| formula | symmetry | functional | result |
|---|---|---|---|
| RhZn<sub>5</sub> | Cmmm | r2SCAN | calculated energy gap 0.0 eV |
| C<sub>16</sub>H<sub>38</sub>Cl<sub>2</sub>CuN<sub>6</sub>O<sub>8</sub> | P-1 | r2SCAN+rVV10 | effective hole mass m<sub>h</sub> parallel to [110] 34 mₑ |
| Sr<sub>2</sub>Au<sub>3</sub>Sn<sub>6</sub> | P-62m | r2SCAN | resistivity–mean free path product along the worst axis 34.4 ×10⁻¹⁶ Ω m² |
| antiperovskite Pr<sub>3</sub>AlC | - | r2SCAN | small-sphere absorption in water over the 400–700 nm range 16 μm²/μm³; small-sphere absorption in water over the 700–1350 nm range 5.9 μm²/μm³ |